When vacancy-ordered double perovskite K2SnBr6 (Fm-3m) (using the K2SeBr6 cell parameters) is calculated with PBEsol+D3, the calculated smallest direct gap is 0.970 eV.
When NbWAl6 (P4/mmm) is calculated with rev-vdW-DF2, the calculated band gap Eg is 0.00 eV.
We ran PBEsol on InAlP2 (P3m1) (+2% biaxial strain in the (11-20) plane) and found that its lowest zone-center optical phonon frequency (negative if imaginary) is 76.28 1/cm.
When NbTaC2 (P4/mmm) is calculated with PBEsol, the N(E) within ~0.2 eV of EF is 0.336 states/eV per atom, the Fermi-surface average of vF is 8.659 10⁵ m/s, the G_Hill is 244.1 GPa, the polycrystalline Young's modulus (Hill) is 589.0 GPa, the c11 is 640.3 GPa and the c12 is 251.5 GPa.
When MnCoPtNi (Pmmm) is calculated with PBEsol, the Fermi-surface average of vF is 2.567 10⁵ m/s and the maximum site-projected spin moment is 2.834 μB.
When Ga4C (R-3m) (+1% biaxial strain in the (0001) plane) is calculated with r²SCAN, the lattice parameter a is 7.580 angstrom, the c is 17.06 angstrom, the density is 5.122 g/cc, the average nearest-neighbour interatomic distance is 2.055 angstrom, the d_min(Ga–first shell) is 2.109 angstrom and the distance from Ga to its farthest first-shell neighbor is 2.663 angstrom.
We ran vdW-DF-cx on In3GaN4 (P3m1) and found that its calculated band gap Eg is 0.00 eV.
When NbCo2NiSi2 (Pmn2_1) is calculated with SevenNet-l3i5 (machine-learned potential), the formation enthalpy is -0.59 eV atom⁻¹.
We ran PBEsol on MgCdSSe (R3m) and found that its lowest zone-center optical phonon frequency (negative if imaginary) is 46.03 1/cm.
We ran PBE on Ba2ZrTiO6 (Fm-3m) (+4.5% biaxial strain in the (001) plane, other dimensions held) and found that its strain-induced change in total energy is 55.56 meV/atom and its average in-plane stress (tensile positive) is 12.83 GPa.
When Ni2Bi3Sb (P2_1) is calculated with PBE, the maximum site-projected spin moment is 0.000 μB.
We ran PBE on CdMnTe2 (Cm) (+3% strain applied along the [100] axis) (remark: doubtful) and found that its hole conductivity effective mass (directional harmonic mean) is 0.308 m₀.
We ran MACE-MPA-0 (machine-learned potential) on Sr2TiZrSe6 (P4/mmm) and found that its volume per atom is 27.3 A^3/atom.
When VMn3O8 (R-3m) (+2.25% uniaxial deformation along [11-20], cell otherwise fixed) is calculated with PBE+D3(BJ), the N(E) within ~0.4 eV of EF is 0.295 states/eV per atom, the maximum site-projected spin moment is 2.915 μB, the strain-induced change in total energy is 4.922 meV/atom and the uniaxial stress (tension positive) is 6.816 GPa.
We ran SevenNet-l3i5 (machine-learned potential) on Mg7S3Se2Te2 (Imm2) (remark: without LO-TO splitting) and found that its highest phonon wavenumber at q = 0 (without LO–TO splitting) is 342 1/cm.
When TeCrO6 (Amm2) (using the WCrO6 cell parameters) is calculated with SCAN (remark: doubtful), the N(E) within ~0.2 eV of EF is 0.126 states/eV per atom.
When Li2AgSn (F-43m) (at 20 GPa) is calculated with PBEsol+D3(BJ), the N(E) within ~0.2 eV of EF is 0.202 states/eV per atom and the Fermi-surface average of vF is 11.79 10⁵ m/s.
When K2AgGaCl6 (Fm-3m) ((111) in-plane biaxial strain of -1.5%) is calculated with PET-OMAD-S (machine-learned potential), the strain-induced change in total energy is 1.416 meV/atom and the average in-plane stress (tensile positive) is -0.585 GPa.
When W2MoO9 (P-3m1) is calculated with TPSS, the calculated band gap Eg is 0.38 eV.
When Li2TaSbO6 (R3) (at a pressure of 3 GPa) is calculated with vdW-DF-cx, the calculated smallest direct gap is 3.062 eV.
We ran LDA on Ta3MoS5Se3 (Cm) (remark: doubtful) and found that its N(E) within ~0.4 eV of EF is 0.550 states/eV per atom.
When Na6AsPSe8 (P-4) ((001) in-plane biaxial strain of +1.5%) is calculated with PBEsol, the strain-induced change in total energy is 1.128 meV/atom and the average in-plane stress (tensile positive) is 0.602 GPa.
When HfTi3TaN5 (R3m) is calculated with PBEsol, the formation enthalpy is -1.78 eV atom⁻¹.
When a sheet of HfSTe is calculated with PBE, the lowest zone-center optical phonon frequency (negative if imaginary) is 85.91 1/cm.